Calculated properties

Within PBEsol, HfNb4N3 (space group I4/mmm, #139) is found to have a modulus of rigidity of 125.3 GPa and a modulus of elasticity in tension of 325 GPa.
Within r²SCAN, CuCl2 (space group I41/a, #88) is found to have a modulus of rigidity of 11 GPa and a modulus of elasticity in tension of 27 GPa.
Li2Mn3GeO6 (space group P-31m) was studied in r2SCAN+U, where its modulus of rigidity equals 47 GPa and its modulus of elasticity in tension equals 124 GPa.
Within r²SCAN, CaReSiO5 (space group C2/c, #15) is found to have a modulus of rigidity of 51 GPa and a modulus of elasticity in tension of 136 GPa.
Y4InN5 (space group C2/m, #12) was studied in r²SCAN, where its modulus of rigidity equals 109 GPa and its modulus of elasticity in tension equals 268 GPa.
Within PBEsol, Ca6La4Fe4Nb4As3PN12S2 (space group Amm2) is found to have a modulus of rigidity of 66 GPa and a modulus of elasticity in tension of 166 GPa.
YPO4 (space group Pnma, #62) was studied in r²SCAN, where its modulus of rigidity equals 24 GPa and its modulus of elasticity in tension equals 58 GPa.
Fe2VGa (space group Fm-3m, #225) was studied in r²SCAN, where its modulus of rigidity equals 97 GPa and its modulus of elasticity in tension equals 242 GPa.
Li2Fe2Ru2O9 (space group P-3c1, #165) was studied in r²SCAN, where its modulus of rigidity equals 77 GPa and its modulus of elasticity in tension equals 200 GPa.
Within r²SCAN, Zr3O (space group R-3c, #167) is found to have a modulus of rigidity of 65 GPa and a modulus of elasticity in tension of 168 GPa.
Li24Ni9Ge2O25 (space group P-31m, #162) was studied in r2SCAN+U, where its modulus of rigidity equals 55 GPa and its modulus of elasticity in tension equals 142 GPa.
Li2PO3F (space group R-3, #148) was studied in r²SCAN, where its modulus of rigidity equals 21 GPa and its modulus of elasticity in tension equals 55 GPa.